{"compound": "α-cristobalite SiO2(101) surface with 4.9 single silanol groups per nm²", "system": "band of the torsion of OH bonded to B (mixed with the bend of OH bonded to Hf and Si; one mode per cell) at the reacting site after the step B-O-H* + Hf(NMe2)4 → B-O-Hf(NMe2)3* + HNMe2 (earlier: BCl3 binds at O-H and loses Cl as HCl, then H2O replaces the grafted group's Cl with OH, releasing HCl (twice)), slab model with a cell area of 1.6 nm²", "method": "rev-vdW-DF2", "remark": "not checked against measurements; the product may have lower forms; less sure, as it couples to atoms that were held", "infrared intensity per cell for polarization perpendicular to the surface [km/mol]": 0.9}